r2SCAN gives V₃Mo₂Ru in P4/mmm a vanadium 3d occupation number per atom of 3.8, a DOS-weighted average of E − EF over occupied V 3d states of -2.12 eV, a molybdenum 4d occupation number per atom of 5.4, a DOS-weighted average of E − EF over occupied Mo 4d states of -2.43 eV, a ruthenium 4d occupation number per atom of 7.3 and a DOS-weighted average of E − EF over occupied Ru 4d states of -3.31 eV.

r2SCAN predicts that SmAuSn in P63mc has an absorption cross section per unit volume of a small sphere in water from 400 to 700 nm of 12 μm²/μm³ and an absorption cross section per unit volume of a small sphere in water from 700 to 1350 nm of 2.4 μm²/μm³.

r²SCAN+rVV10 shifted to the HSE06 gap gives Rb3KS2 in P-4m2 a photon energy at which the direct absorption coefficient reaches 1 μm⁻¹ of 3.42 eV, a calculated onset energy in excess of the band gap Eg of 0.43 eV, a photon energy at which the direct absorption coefficient reaches 10 μm⁻¹ of 3.94 eV, a linear absorption coefficient (direct transitions, 589 nm) of 0.00 per μm and an ideal solar cell efficiency η (thickness L = 0.5 μm, direct absorption) of 1.4 %.

r²SCAN+rVV10 gives zinc-blende GaBi a DOS-weighted average of E − EF over occupied Bi 6p states of -2.98 eV.